triclinic C11H15N3O7 (P-1) / r2SCAN+rVV10 / calculated band-gap energy: 2.38 eV
hexagonal Nb3AsSe3 (P63/m) / DFT (r2SCAN) / imaginary dielectric function ε_2 (interband only) at 0.5 eV: 27 / imaginary dielectric function ε_2 (interband only) at 0.75 eV: 21 / imaginary dielectric function ε_2 (interband only) at 1 eV: 17 / imaginary dielectric function ε_2 (interband only) at 1.25 eV: 16 / imaginary dielectric function ε_2 (interband only) at 1.5 eV: 14 / imaginary dielectric function ε_2 (interband only) at 2 eV: 11
monoclinic Al6Ag2Sr7F34 (C2/m) / DFT (r2SCAN) / mean Bader basin volume V_Bader of Ag: 18.9 Å³ / mean Bader basin volume V_Bader of Sr: 16.5 Å³ / mean Bader basin volume V_Bader of Al: 3.0 Å³ / mean Bader basin volume V_Bader of F: 13.5 Å³
triclinic W2CdLi2O8 (P-1) / DFT (r2SCAN) / E above hull: 6 meV/atom / atomization energy per atom: 5.56 eV per atom / ρ: 7.03 g/cc / DFT+SOC formation energy: -2.247 eV per atom
SrMg3Ge2 (C2/m) / DFT (r2SCAN) / worst-axis ρ_0λ: 126 ×10⁻¹⁶ Ω m²
TlLa2IO8 (C2/m) / hybrid DFT (HSE06) / calculated min. direct gap: 3.12 eV / calculated band gap including spin-orbit coupling: 3.14 eV / calculated E_g^dir (with SOC): 3.14 eV
tetragonal PtIrRuNi (P4mm) / DFT (r2SCAN) / Ni-site μ_spin magnitude (incl. SOC): 0.62 Bohr magnetons / total spin magnetic moment with spin-orbit coupling: 0.64 μB per formula unit
NASICON-type NaSn2P3O12 (R-3) / DFT (r2SCAN) / C15: -1.2 GPa
BaIn2O4 (Fd-3m) / DFT (r2SCAN) / elastic shear modulus: 24.5 GPa / modulus of elasticity: 69.0 GPa / ν: 0.41 / ρ: 6.36 g/cc / B: 121 GPa / universal anisotropy factor A_U: 3.1
monoclinic Ta2TiS6 (C2/m) / r2SCAN+rVV10 / V_zz(Ti): -2.96 ×10²¹ V/m² / asymmetry parameter of the electric field gradient at Ti: 0.17 / Ti NQCC (absolute value): 17.7 MHz / highest-frequency Ti NQR line: 3.78 MHz / V_zz(Ta): -14.5 ×10²¹ V/m² / asymmetry parameter of the electric field gradient at Ta: 0.08
K3NaNp2Se6 (C2/m) / r2SCAN+rVV10 / 3p-projected electron count per K site in the occupied bands: 6.0 / potassium 3p band centre (filled states only, valence band top at zero): -13.20 eV / 6d-projected electron count per Np site in the occupied bands: 2.3 / 5f-projected electron count per Np site in the occupied bands: 3.9 / neptunium 5f band centre (filled states only, valence band top at zero): -0.71 eV / 4p-projected electron count per Se site in the occupied bands: 4.7
orthorhombic RhCs3O3 (Cmcm) / r2SCAN with spin–orbit coupling / energy separation of the spin-split valence bands: 0.00 meV / k-linear spin-splitting coefficient of the valence band: 0.00 eV Å / conduction-band spin splitting: 0.00 meV / spin-splitting parameter α of the conduction band: 0.00 eV Å
monoclinic Pd2Ni2Ti2ZrAs4 (Pm) / DFT (r2SCAN) (remark: metallic, and in good metals electrons carry most of the heat) / K/G: 2.23 / speed of sound (longitudinal): 5.44 km/s / speed of sound (transverse waves): 2.88 km/s / average sound velocity: 3.22 km/s / θ_D: 380 K / κ_min: 0.98 W/mK
orthorhombic Au2Pd8P (Immm) / DFT (r2SCAN) / closest Pd–P contact distance: 2.23 angstrom / shortest Pd–Pd distance: 2.77 angstrom / closest Pd–Au contact distance: 2.78 angstrom
SrZr2Pt2 (I4/mmm) / DFT (r2SCAN) / absorption cross section per unit volume of a small sphere in water from 400 to 700 nm: 19 μm²/μm³ / absorption cross section per unit volume of a small sphere in water from 700 to 1350 nm: 8.3 μm²/μm³
tetragonal Al5NiHf (P4/mmm) / DFT (r2SCAN) / elastic shear modulus: 71.9 GPa / modulus of elasticity: 180 GPa / ν: 0.25 / ρ: 5.55 g/cc / B: 119 GPa / universal anisotropy factor A_U: 0.18
orthorhombic NiP (Pbca) / DFT (r2SCAN) / N(E_F): 0.29 per eV per atom
tetragonal Pt6PdMo (P4/mmm) / DFT (r2SCAN) / N(E_F): 0.87 per eV per atom
triclinic C7H8AgN5O3 (P-1) / r2SCAN+rVV10 / closest C–H contact distance: 1.08 angstrom / closest O–N contact distance: 1.25 angstrom / closest C–N contact distance: 1.32 angstrom / closest Ag–N contact distance: 2.19 angstrom
orthorhombic Co2N (Pnnm) / DFT (r2SCAN) / N(E_F): 0.30 per eV per atom
MnNiNd2O6 double perovskite / r2SCAN+U / C11: 299 GPa / C12: 146 GPa / C13: 132 GPa / C22: 224 GPa / C23: 108 GPa / C33: 315 GPa
hexagonal La8S (P-62m) / DFT (r2SCAN) / volume: 35.0 Å^3/atom
monoclinic CrMnYO5 (P21/c) / r2SCAN+U / electron effective mass m*: 8.70 m₀
rhombohedral NpNa2CsF6 (R3) / DFT (r2SCAN) / E_form: -3.38 eV per atom
monoclinic PuSc2Br6 (C2/m) / r2SCAN+rVV10 / magnetic moment: 0.00 Bohr magnetons per atom
tetragonal MnTi2Ge2 (P4/mbm) / DFT (r2SCAN) / volume: 15.6 Å^3/atom
rhombohedral SrNa4F6 (R-3c) / DFT (r2SCAN) / calculated band-gap energy: 5.53 eV
trigonal Ga3Ca3SbSi2O14 (P321) / DFT (r2SCAN) / closest Si–O contact distance: 1.60 angstrom / closest Ga–O contact distance: 1.83 angstrom / closest Sb–O contact distance: 1.98 angstrom / closest Ca–O contact distance: 2.37 angstrom
monoclinic Zn2AgCa8 (C2/m) / DFT (r2SCAN) / C44: 16.0 GPa / C55: 7.9 GPa / C66: 14.3 GPa / C15: -2.9 GPa / C25: 0.2 GPa / C35: -1.4 GPa
triclinic CuTm3O6 (P-1) / hybrid DFT (HSE06) (remark: 4f levels left out) / calculated band-gap energy: 2.15 eV
SrLaNi2As2 (P-3m1) / DFT (r2SCAN) / La NQCC (absolute value): 23.4 MHz / highest-frequency La NQR line: 5.02 MHz / V_zz(Ni): 3.50 ×10²¹ V/m² / asymmetry parameter of the electric field gradient at Ni: 0.00 / Ni NQCC (absolute value): 13.7 MHz / highest-frequency Ni NQR line: 6.85 MHz
triclinic Ag5Br7 (P-1) / r2SCAN+rVV10 / mean Bader basin volume V_Bader of Ag: 19.0 Å³ / mean Bader basin volume V_Bader of Br: 29.5 Å³